Computed values

Hf₃CuZn₂ (space group P4/mmm, tetragonal); r²SCAN; interband ε2 (3 eV) 13; interband ε2 (5 eV) 9.5
AuSnSe₄ (space group C2/m, monoclinic); r2SCAN+rVV10; interband ε2 (3 eV) 8.1; interband ε2 (5 eV) 9.2
Cu3Ag (space group P21/m); r²SCAN; interband ε2 (3 eV) 6.3; interband ε2 (5 eV) 4.6
LaAuBi (space group R3̄m, rhombohedral); r2SCAN+rVV10; interband ε2 (3 eV) 14; interband ε2 (5 eV) 9.6